[HSE06 ΔSCF on r²SCAN+rVV10 geometries] buckled-dimer Si0.5Ge0.5(100)p(2×2) surface without adsorbates, C atom (bonded to 3 H and C; one of 2 alike) of intact adsorbed ZnEt2, adsorbate coverage of 0.82 per nm² (remark: not checked against measurements; one random arrangement of the alloy; at best metastable, as a reacted form is lower): C 1s core-level shift (CLS) relative to C bonded to 3 H and C in gas-phase ZnEt2 = -1.43 eV
[DFT-r2SCAN] Ge_Si point defect near the interface of SiO2 on Si3N4, a-SiO2 side, 0.9 Å from interface 2, local coordination 1 N + 3 O (remark: one site in one model; the same calculation in HSE06 missed its lab check): defect effective U parameter centered on charge state -1 = -0.05 eV
[DFT-r2SCAN] c-elemental silicon, gold–sulfur complex (AuSi–SSi), net magnetization 1 μB (q = 0), 0 μB (q = -1): ΔQ in the one-dimensional configuration coordinate diagram (0/-1) = 2.08 amu^½ Å, largest single-atom relaxation between charge states 0 and -1 = 0.11 angstrom
[DFT-r2SCAN] niobium monophosphide (I4_1md), NbAs prototype, [001] tensile loading, all other stresses zero: strain perpendicular to both the pulling direction and [100] at 1% axial extension = -0.2 %, strain perpendicular to both the pulling direction and [100] at 2.5% axial extension = -0.6 %, strain perpendicular to both the pulling direction and [100] at 5% axial extension = -1.2 %, strain perpendicular to both the pulling direction and [100] at 7.5% axial extension = -1.8 %, strain perpendicular to both the pulling direction and [100] at 10% axial extension = -2.4 %, strain perpendicular to both the pulling direction and [100] at 12.5% axial extension = -2.9 %
[scalar-relativistic MP2] lutetium–mercury neutral-atom pair in isolation, ΔE = E_pair − ΣE_atom, lowest electronic state identified (remark: not checked against measurements): interatomic potential energy U(r) at r = 0.9 Å = 500.4 eV, interatomic potential energy U(r) at r = 1 Å = 305.7 eV, interatomic potential energy U(r) at r = 1.1 Å = 192.0 eV, interatomic potential energy U(r) at r = 1.2 Å = 123.4 eV, interatomic potential energy U(r) at r = 1.3 Å = 80.64 eV, interatomic potential energy U(r) at r = 1.4 Å = 53.40 eV
[HISS] oxygen vacancy (V_O) in the vicinity of the Al2SiO5/GaN(0001) interface, 3.3 Å into the amorphous Al2SiO5 from interface 2, the N face, (000-1), of GaN against Al2SiO5, at a site bonded to 1 Al + 1 Si, Fermi level at the VBM of GaN, against O2 molecules (remark: one site in one model; a nearby site is lower; a lower state of another sort isn't counted; includes a wider rearrangement of the stack; a lower structure may be missing; not checked against measurements): formation energy for a defect charge of +2 = -0.01 eV
[LAK on r²SCAN geometries] InGaZnO4 (R3m) with Ti on 4% of the Zn sites (4.9×10²⁰ cm⁻³), crystal with Ga and Zn in separate layers, periodic array of neutral dopants, at the undoped r2SCAN lattice, no spin-orbit coupling (remark: not checked against measurements): ΔE_VBM (doped minus undoped, host cores aligned) = -0.021 eV, spectral weight retained by the valence band edge = 82 %, Ti contribution to the valence band maximum = 0.1 %, dopant-induced CB edge shift (host-core reference) = -0.012 eV, spectral weight retained by the conduction band edge = 99 %, Ti character of the CBM = 0.2 %
[CCSD(T)//ωB97X-D3(BJ) (ωB97X-V for some structures)] Ni(CH2CHCH2)2 + SiH3N(CH3)2 → Ni(CH2CHCH2)(N(CH3)2) + SiH3CH2CHCH2 ligand-transfer reaction in the gas phase (remark: not checked against measurements; a large T1 diagnostic): 298 K reaction enthalpy = 101.6 kJ/mol
[ωB97X-D3(BJ)] gas-phase OA reaction Rh(hfac)(CO) + SiH2Cl2 ⟶ RhH(SiHCl2)(hfac)(CO), hfac: hexafluoroacetylacetonate: Hirshfeld partial charge on the Rh atom of the first reactant = 0.31 e, Si–H interatomic distance for the bond undergoing reaction in the second reactant = 1.47 angstrom, Si–H Mayer bond order in the second reactant (reacting bond) = 0.94, q(Si) (Hirshfeld, second reactant) = 0.35 e
[ωB97X-D3(BJ)] pre-reaction complex of the gas-phase protolysis AlCl2F + HF → AlClF2 + HCl, spin singlet: entropy relative to the separated reactants at 298 K and 1 bar = -125.1 J/(mol K), net charge of the first reactant fragment from Hirshfeld population analysis = -0.23 e
[TASK on r²SCAN geometries] tungsten-doped α-Ga2O3 (R-3c), 3.12% Ga-site substitution, 1.3×10²¹ cm⁻³, periodic array of neutral dopants, undoped r2SCAN lattice, site symmetry 3, no SOC (remark: not checked against measurements): calculated band center of the majority-spin W d states within the gap relative to E_VBM = 3.83 eV, calculated low-energy edge of the majority-spin tungsten d level in the forbidden gap, referenced to the valence band top = 3.79 eV, calculated E_top(W d, majority spin, in gap) − E_VBM = 3.90 eV, filling fraction of the majority-spin W d state in the bandgap = 100 %, W weight of the majority-spin W d level in the band gap = 78 %
[DFT-r2SCAN] excess argon atom in a-Ta2N, in one cell, at the most stable site, with nearby atoms N 2.71, N 2.72, Ta 2.74, N 2.81, Ta 2.82, Ta 2.86, N 2.92, N 2.97, Ta 3.17, Ta 3.30, Ta 3.38, Ta 3.47 Å away (remark: a learned potential made the glass): vibration frequency of the softest of the three argon modes in a static host = 133 cm^-1, vibrational wavenumber of Ar in the frozen host (intermediate of three modes) = 189 cm^-1, vibration frequency of the stiffest of the three argon modes in a static host = 226 cm^-1
[HSE06-D3(BJ)//r²SCAN+rVV10 with a CCSD(T) cluster correction] (0001)-oriented β-Si3N4 covered by NH2 and NH species at respective areal densities of 6.0 and 6.0 per nm², etch step (*N)2(*NH)TiF + HF(g) → (*N)2TiF2···*NH2 (HF adding across the Ti-N back bond (to *NH); Ti in place of the reacting Si atom), 1.50 nm² supercell (remark: not checked against measurements): energy change on adsorption of the intact reactant (negative if bound) = -0.68 eV, reaction energy from separated reactants to product = -0.84 eV
[rev-vdW-DF2] elementary step HCOOH* → COOH* + H* on Rh(111) precovered with 1.9 cyclopentadienyl groups per nm², 1.57 nm² surface supercell (remark: this method missed its lab check on clean surfaces' barriers; an adsorbed state may be short-lived): activation energy (Ea) relative to the adsorbed reactant state = 0.41 eV
[DFT-r2SCAN] interstitial H near the interface of amorphous La2O3 on amorphous SiO2, 5.3 Å into the amorphous La2O3 from interface 2, bonded to 1 O at charge +1, bonded to 3 La at charge -1 (remark: one site in one model; shallow levels aren't counted): stable defect charge at EF − EV = 0, with EV that of a-La2O3 = 1 e, stable charge q with the Fermi energy at the amorphous La2O3 conduction-band edge = -1 e
[PBEsol on r²SCAN+rVV10 geometries] BaZrO3 (perovskite, 8 f.u.) with 1 La-for-Ba and 1 Na-for-Ba substitutions, zero-stress geometry in P-4m2, lowest-energy atomic arrangement found, axes chosen so that apc ≤ bpc ≤ cpc (remark: not checked against measurements): average Born effective charge of Ba along the a axis = 2.65 e, average Born dynamical charge of Ba along b = 2.65 e, mean barium Born dynamical charge along c = 2.82 e, average Born effective charge of Na along the a axis = 1.22 e, average Born dynamical charge of Na along b = 1.22 e, mean sodium Born dynamical charge along c = 1.30 e